DFT results

Q: What does r2SCAN give for Cr2MnGeSe6 in R3?
A: The bulk elastic modulus is 75 GPa.

Task: estimate the r2SCAN result for MgTiPdPt in F-43m.
Answer: free-carrier plasma energy without interband screening 4.49 eV, lowest plasmon energy ħω_pl 10.03 eV, plasmonic figure of merit −ε′/ε″ at 633 nm 0.15, total solar absorptance of an opaque surface 41 %, visible light transmission (VLT) through a 10 nm film 35 % and mean imaginary dielectric constant ε₂ due to interband transitions at wavelengths of 800 to 2500 nm 41

Task: estimate the r2SCAN result for In4Pd2RhCa in R-3m.
Answer: magnitude of the Pd quadrupole coupling constant 7.83 MHz and highest ν_NQR(Pd) 2.35 MHz

Q: What does r2SCAN give for Y2IrGa3 in Cm?
A: The N(EF) including spin-orbit coupling is 0.56 per eV per atom.

Q: What does r2SCAN give for Pd9ZrTe2 in P4/mmm?
A: The nearest-neighbour Pd–Pd distance is 2.79 angstrom, the minimum zirconium–palladium bond distance d_min is 2.79 angstrom and the minimum palladium–tellurium bond distance d_min is 2.82 angstrom.

Q: What does r2SCAN shifted to the HSE06 gap give for CdHCl in P2_1/c?
A: The calculated absorption threshold measured from the band-gap energy is 0.21 eV, the direct absorption edge (α = 10 μm⁻¹) is 3.85 eV, the coefficient of direct absorption for 589 nm light is 0.00 per μm and the ideal solar conversion efficiency of a 0.5 micron thick PV cell without phonon-assisted absorption is 8.0 %.

Q: What does r2SCAN give for Al4CuIr3Y2 in P-4m2?
A: The reflectance trough wavelength is 510 nm and the dip reflectivity R_dip is 49 %.

Task: estimate the r2SCAN result for Cu6MnTaS8 in P-4m2.
Answer: Pugh ratio (K/G) 1.70, longitudinal wave speed cL 4.14 km/s, shear sound velocity 2.38 km/s, vm 2.64 km/s, Debye temperature TD 289 K and amorphous limit of the lattice thermal conductivity 0.67 W/(m K)

Q: What does r2SCAN give for AlCu3Se4 in I-42m?
A: The average volume per atom is 21.0 Å^3/atom.

Task: estimate the r2SCAN result for Li3CmBi2 in P-3m1.
Answer: Bi 6p-band center vs. EF (occupied states) -2.50 eV

Task: estimate the r2SCAN result for IrSr2Si in Amm2.
Answer: C_abs/V of a small sphere in water (400–700 nm) 18 μm²/μm³ and C_abs/V of a small sphere in water (700–1350 nm) 5.4 μm²/μm³

Q: What does r2SCAN give for MgVRhIr in P4mm?
A: The slope of ln(magnetic moment) vs. ln(volume) is -0.46 and the bulk modulus is 168 GPa.

Q: What does r2SCAN give for ScHf4NbSi4 in P4/m?
A: The average volume per atom is 17.7 Å^3/atom.

Task: estimate the r2SCAN+rVV10 result for C2H6BaN4O5 in P2_1/c.
Answer: ΔEf -0.99 eV atom⁻¹

Task: estimate the r2SCAN result for Sn2Ni3Mg in P6/mmm.
Answer: avg. Bader charge (Mg) 1.59 e, avg. Bader charge (Ni) -0.42 e and avg. Bader charge (Sn) -0.16 e

Task: estimate the r2SCAN result for ordered ZnGa1.5Al0.5 in P2_1/m.
Answer: PDOS(EF) of zinc 3d orbitals per eV per atom of Zn 0.009, PDOS(EF) of gallium 4s orbitals per eV per atom of Ga 0.059, PDOS(EF) of gallium 4p orbitals per eV per atom of Ga 0.23 and PDOS(EF) of aluminum 3p orbitals per eV per atom of Al 0.17